Calculated properties

compound; symmetry; case; method; remark; result; measured
WRu2Ir; Ama2; -; MACE-MPA-0 (machine-learned potential); -; formation enthalpy -0.22 eV atom⁻¹; -
BaSr2MgO; P4/mmm; -; LDA; -; mean atomic volume 29.1 A^3/atom; -
Nb6MoW3; Amm2; -; HISS; -; mean atomic volume 16.8 A^3/atom; -
K2TiCl6; P-3m1; -; PBEsol; -; formation enthalpy -1.85 eV atom⁻¹; K2TiCl6 (Fm-3m): formation enthalpy -1747 kJ/mol, or -2.012 eV/atom
Hf2AgGa; Fm-3m, #225; -; rMS-RPBEl; -; mean atomic volume 18.7 A^3/atom; -
Ga3B2Bi5; I-4m2, #119; -; PBEsol; without LO-TO splitting; highest phonon wavenumber at q = 0 (without LO–TO splitting) 457 1/cm; -
SrAgAuGe2; I-4m2, #119; -; r2SCAN; -; "density 8.347 g cm⁻³; average nearest-neighbor distance 2.736 Å; length of lattice vector a 4.488 Å; lattice parameter c 10.62 Å; mean distance d_avg of the 4 nearest atoms from the Au site 2.652 Å"; -
Mg5S3Se2; Cm, #8; biaxially strained by +1.2% in the (001) plane; PBEsol; -; static εr 7.0; -